Calculated properties

[r2SCAN+U] Pd₂CuNa₂O₆ (C2/m): net magnetization = 0.00 μ_B/atom
[r2SCAN+rVV10] MnBaSe₃ (P2₁/m): mean atoms-in-molecules (AIM) basin volume for Ba = 26.8 Å³, mean atoms-in-molecules (AIM) basin volume for Mn = 11.4 Å³, mean atoms-in-molecules (AIM) basin volume for Se = 30.3 Å³